{"compound": "MgZnAl4O8", "space_group": "F-43m", "system": "neutral O vacancy (next to 3 Al and 1 Mg), 28-atom cell", "method": "DFT (PBE)", "mean outward displacement of first-shell atoms from the defect site [Å]": -0.047, "maximum change in position of a host atom [Å]": 0.182}
{"compound": "Nb3TaP4", "space_group": "Pmm2", "system": "neutral tantalum vacancy, simulation box of 32 atoms", "method": "DFT (PBE)", "mean outward displacement of first-shell atoms from the defect site [Å]": -0.040, "maximum change in position of a host atom [Å]": 0.084}
{"compound": "TaNb5C6", "space_group": "P-6", "system": "neutral Nb vacancy (site 4 of 4), 36-atom cell", "method": "DFT (PBEsol)", "mean outward displacement of first-shell atoms from the defect site [Å]": 0.417, "maximum change in position of a host atom [Å]": 1.042}
{"compound": "In3NPAs", "space_group": "P3m1", "system": "neutral nitrogen vacancy, simulation box of 24 atoms", "method": "r2SCAN meta-GGA", "mean outward displacement of first-shell atoms from the defect site [Å]": 0.015, "maximum change in position of a host atom [Å]": 0.520}
{"compound": "AlInAsSb", "space_group": "R3m", "system": "neutral arsenic-on-indium antisite defect, biaxially strained by -1.2% in the (0001) plane (ordered-cell indices), supercell of 28 atoms", "method": "DFT (PBE)", "mean outward displacement of first-shell atoms from the defect site [Å]": -0.017, "maximum change in position of a host atom [Å]": 0.029}
{"compound": "CaF2", "space_group": "Fm-3m", "system": "neutral Ca vacancy, 48-atom cell", "method": "DFT (PBEsol)", "mean outward displacement of first-shell atoms from the defect site [Å]": 0.149, "maximum change in position of a host atom [Å]": 0.149}
{"compound": "AlGaAs2", "space_group": "P1", "system": "neutral gallium vacancy (site 2 of 3), simulation box of 24 atoms", "method": "DFT-LDA", "mean outward displacement of first-shell atoms from the defect site [Å]": -0.196, "maximum change in position of a host atom [Å]": 0.247}
{"compound": "C5Si", "space_group": "P3m1", "system": "neutral carbon vacancy (site 2 of 5), biaxial ε_∥ = +0.75% in (0001) ({111} in cubic indices), 54 atoms/cell", "method": "DFT (PBEsol)", "mean outward displacement of first-shell atoms from the defect site [Å]": -0.403, "maximum change in position of a host atom [Å]": 1.521}